DFT results

NiPtS4 (space group P2/m, no. 10) / HSE06+D3(BJ) (remark: without LO-TO splitting) / highest zone-center phonon: 390 cm⁻¹